Calculated properties

crystal & space group & case & method & uniaxial stress (+ tensile, − compressive) [GPa] \\
\hline
cubic lutetium scandium antimonide (Lu$_{3}$ScSb$_{4}$) & Pm$\bar{3}$m & +1.5% uniaxial deformation along [111] & rMS-RPBEl & 1.406 \\